Compound, Case, Method, Remark, Result
H2S precursor or reactant on an unpassivated monoclinic HfO2(001) surface, "coverage 0.95 per nm², intact", rev-vdW-DF2//r²SCAN+rVV10, "not checked against measurements; the surface is metastable, as it has a lower form; at best metastable, as a reacted form is lower in r2SCAN+rVV10", adsorption energy (negative if bound) -0.92 eV
atomic chlorine adsorbed on molybdenum (321) with chlorine preadsorbed at 9.0 atoms/nm², 1.11 nm² cell, optB88-vdW//rev-vdW-DF2, "the same calculation in rev-vdW-DF2 missed its lab check on clean surfaces; the layer rearranges into a higher form than its reference, and a lower one may exist", adsorption energy (negative if bound) -3.24 eV; change in adsorption energy from the clean surface (positive if weaker) 1.43 eV
InMe3 adsorbed on a free monolayer of WSe2, "coverage 0.66 per nm², intact", RPBE-D3//r²SCAN+rVV10, not checked against measurements, adsorption energy (negative if bound) -0.65 eV
Si2H6 adsorbed on Si-terminated IrSi(011) (axes b < a < c), -, rev-vdW-DF2, "this method missed its lab check; some starts fell apart, so it may be short-lived", adsorption energy (negative if bound) -0.45 eV; formation energy (against SiH4(g) and H2(g)) -0.34 eV
Cu(hfac)2 adsorbed on Al-terminated θ-CuAl2(001) precovered with 3.8 CH3 per nm², "1.83 nm² cell, hfac: hexafluoroacetylacetonate", r²SCAN+rVV10//rev-vdW-DF2, the same calculation in rev-vdW-DF2 missed its lab check on clean surfaces; the surface itself rearranges; it may split as it lands; the search may have missed a lower arrangement of the layer, adsorption energy (negative if bound) -6.30 eV
GaEt3 adsorbed on amorphous SiO2 with 4.1 OH per nm², "coverage 0.69 per nm², intact", rev-vdW-DF2//r²SCAN+rVV10, "the same calculation in r2SCAN+rVV10 missed its lab check; one small patch, and a learned potential made the glass; the surface is metastable, as it has a lower form", adsorption energy (negative if bound) -0.79 eV
XeF2 adsorbed on a bare anatase TiO2(101) slab, "coverage 0.86 per nm², intact", r²SCAN+rVV10, "not checked against measurements; at best metastable, as a reacted form is lower in r2SCAN+rVV10", adsorption energy (negative if bound) -0.85 eV
Al(NMe2)3 adsorbed on β-Si3N4(0001) with 6.0 NH2 and 6.0 NH per nm², "coverage 0.67 per nm², intact", HSE06-D3//r²SCAN+rVV10, "not checked against measurements; counts from the monomer, though the vapour can be largely dimers", adsorption energy (negative if bound) -1.46 eV
adsorbed F atom on the bare (0001) surface of ruthenium, coverage 0.99 per nm², vdW-DF2, the same calculation in r2SCAN+rVV10 missed its lab check, adsorption energy (negative if bound) -4.03 eV; adsorption energy (against half a free F2 molecule) -3.11 eV
"SiMe4 adsorbed on fluorinated β-Ga2O3(010), with 2.9 terminal F and 8.7 bridging F per nm²", "coverage 0.73 per nm², intact", rev-vdW-DF2//r²SCAN+rVV10, "not checked against measurements; the surface is metastable, as it has a lower form; a bond of the surface opens", adsorption energy (negative if bound) -0.60 eV
"thiophene adsorbed on Si0.5Ge0.5(100)-(2×1), with one H on each dimer atom", "coverage 0.82 per nm², intact", HSE06-D3//r²SCAN+rVV10, not checked against measurements; one random arrangement of the alloy, adsorption energy (negative if bound) -0.44 eV
"tricarbonyl(2,3-dimethylbutadiene)ruthenium adsorbed on bare RuO2(110)", "coverage 0.85 per nm², intact", r²SCAN+rVV10, this method missed its lab check; the slab's magnetism is unchecked; the slab's magnetism is probably much exaggerated, adsorption energy (negative if bound) -2.54 eV
CH2CCH2 adsorbed on Mo/N-terminated β-Mo2N(001), -, rev-vdW-DF2, this method missed its lab check, adsorption energy (negative if bound) -2.99 eV; formation energy (against CH4(g) and H2(g)) 1.71 eV
(3-dimethylaminopropyl)dimethylindium adsorbed on amorphous InGaZnO4 with 6.9 OH per nm², "coverage 0.86 per nm², intact", HSE06-D3//r²SCAN+rVV10, "not checked against measurements; partly dissociated, with a bond stretched by over 18%; one small patch, and a learned potential made the glass; the surface is metastable, as it has a lower form; a bond of the surface opens", adsorption energy (negative if bound) -1.37 eV
"atomic Cl adsorbed on GaAs(100)-(2×2), ending in As dimers with one H each", coverage 0.78 per nm², HSE06-D3//r²SCAN+rVV10, not checked against measurements; a bond of the surface opens, adsorption energy (negative if bound) -2.03 eV; adsorption energy (against half a free Cl2 molecule) -0.72 eV
"CoCp(CO)2 adsorbed on bare Ge(100), with buckled dimers (p(2×2))", "coverage 0.78 per nm², intact", HSE06-D3//r²SCAN+rVV10, the same calculation in r2SCAN+rVV10 missed its lab check, adsorption energy (negative if bound) -1.31 eV
Rh(111) with adsorbed CH3NHCHCH2, -, RPBE//rev-vdW-DF2, the same calculation in rev-vdW-DF2 missed its lab check, "adsorption energy (negative if bound) -0.71 eV; formation energy (against CH4(g), NH3(g) and H2(g)) 3.32 eV"
SiCl4 on AlN(10-10) with full NH2 coverage of the top Al atoms and full H coverage of the top N atoms (one per atom), "coverage 1.08 per nm², intact", HSE06-D3//r²SCAN+rVV10, not checked against measurements, adsorption energy (negative if bound) -1.24 eV
HNMe2 adsorbed on a free monolayer of MoS2, "coverage 0.72 per nm², intact", RPA@PBEsol//r²SCAN+rVV10, not checked against measurements, adsorption energy (negative if bound) -0.27 eV
MoI3 on Si-terminated Mo3Si(110), -, RPBE//rev-vdW-DF2, the same calculation in rev-vdW-DF2 missed its lab check, "adsorption energy (negative if bound) -3.32 eV; formation energy (against Mo(s), HI(g) and H2(g)) -2.97 eV"
SiBr4 adsorbate on a hydroxylated monoclinic ZrO2(-111) surface with a bridging OH coverage of 4.5 per nm², "coverage 0.75 per nm², intact", r²SCAN+rVV10 in VASP, "not checked against measurements; partly dissociated, with a bond stretched by over 18%; a bond of the surface opens", adsorption energy (negative if bound) -2.24 eV
"GaMe3 adsorbed on Si(100)-(2×1), with one OH and one H on each dimer, and every OH on the same side of the row", "coverage 0.85 per nm², intact", HSE06-D3//r²SCAN+rVV10, not checked against measurements, adsorption energy (negative if bound) -0.89 eV
HCOOH on clean α-Al2O3(0001), "coverage 0.73 per nm², intact", RPBE-D3//r²SCAN+rVV10, "at best metastable, as a reacted form is lower in r2SCAN+rVV10", adsorption energy (negative if bound) -1.24 eV
TaI5 adsorbed on bare Cu(111), "coverage 1.14 per nm², intact", rev-vdW-DF2, the same calculation in r2SCAN+rVV10 missed its lab check, adsorption energy (negative if bound) -3.23 eV